Computed values

[DFT-HSE06] a Si dangling bond (backed by three O) with added O near the interface of SiO2 on Si0.75Ge0.25(110) strained to Si, 4.3 Å into the amorphous SiO2 from interface 2 (remark: one site in one model; this method missed its lab check): isotropic O-17 hyperfine coupling of the atom with the most spin (charge state 0) = -36.4 MHz